Simulation summary

Q: What does DFT-LDA give for Cu4ScGa3O8 (#164)?
A: The average electron effective mass is 0.50 m_0.